Simulation summary

Formula & Space group & System & Theory & Remark & Result \\
\hline
hexagonal Hf$_2$CSb & P6$_3$/mmc, no. 194 & - & PET-OMat-S (machine-learned potential) & - & C44 98.26 GPa; Poisson's ratio (Hill) 0.287; longitudinal wave velocity of the polycrystalline aggregate 4.552 km/s; polycrystalline shear wave velocity 2.489 km/s; elastic Debye temperature θ$_D$ 318.4 K \\
tetragonal VCr$_5$Pd$_2$ & P$\bar{4}$m2, no. 115 & - & r²SCAN & - & formation enthalpy 0.36 eV atom⁻¹ \\
orthorhombic SrSn$_2$Te$_3$ & Pmc2$_1$, no. 26 & (110) face, 12.1 Å thick film & GGA-PBEsol & - & theoretical direct gap E$_g$,dir 0.824 eV \\
orthorhombic NbWRuCo$_5$ & Pmm2, no. 25 & neutral niobium vacancy, 32-atom cell, chemical potentials of the pure elements & r2SCAN+SOC & doubtful: it includes the strain energy of another functional's geometry & formation enthalpy 4.22 eV \\
monoclinic Co$_3$Ni$_2$O$_8$ & C2/m, no. 12 & - & r²SCAN & - & magnetic moment per atom 0.39 μB/atom \\
monoclinic VSi$_2$O$_6$ & C2/c, no. 15 & - & HSE & - & largest local spin magnetic moment μ$_{spin}$ 0.829 μ_B \\
Ru5Ir6Co & Immm & (001) surface, 17.0 Å film & GGA-PBEsol & - & surface formation energy 3.50 J/m^2 \\
Mg4Pt2InAl & P-6m2 & Zn substituting for In, 1 in 4 & GGA-PBEsol & doubtful & D(E) averaged from about 0.4 eV below to about 0.4 eV above E$_F$ 0.322 states/eV per atom \\
chalcopyrite AgAlS$_2$ & I$\bar{4}$2d, no. 122 & rhenium-on-silver substitution, 1 out of 8 & r²SCAN & - & unit-cell parameter a 5.703 Å; cell length c 10.29 Å; avg. dopant–NN distance (4 neighbors) 2.380 Å; per-atom volume change ΔV/V$_0$ -1.460 % \\
rhombohedral CaGeO$_3$ & R$\bar{3}$, no. 148 & neutral germanium vacancy, supercell of 40 atoms & MS1 & - & theoretical widest DOS gap near the Fermi level E$_F$ 3.047 eV; theoretical energy of the lowest unoccupied state relative to the highest occupied state 0.000 eV \\
trigonal Li$_2$TiN$_2$ & P$\bar{3}$m1, no. 164 & neutral hydrogen interstitial, supercell of 45 atoms & r2SCAN+SOC & - & theoretical energy of the lowest unoccupied state relative to the highest occupied state 0.018 eV \\
Ti4NbN4 & I4/m & (100) surface, 6.7 Å film & r2SCAN+rVV10 & - & surface formation energy 2.74 J/m^2 \\
trigonal Ba$_3$Ti$_2$MnO$_9$ & P$\bar{3}$m1, no. 164 & - & r²SCAN & - & unit-cell parameter a 5.601 Å; cell length c 6.859 Å \\
rhombohedral Mo$_2$C & R$\bar{3}$m, no. 166 & (11$\bar{2}$0) face, 7.4 Å thick film & GGA-PBEsol & - & surface formation energy 3.55 J/m^2 \\
orthorhombic Ti$_5$GeSi$_2$ & Fmmm, no. 69 & neutral antisite germanium on the titanium sublattice (14-fold site), supercell of 32 atoms & GGA-PBEsol & doubtful: it relaxed to a cell whose proportions differ from the given one's by over 8% & D(E) averaged from about 0.4 eV below to about 0.4 eV above E$_F$ 0.914 states/eV per atom \\
trigonal Hf$_3$S$_2$SeTe$_3$ & P31m, no. 157 & 2D slab, 2L & TM & - & D(E) averaged from about 0.2 eV below to about 0.2 eV above E$_F$ 0.172 states/eV per atom \\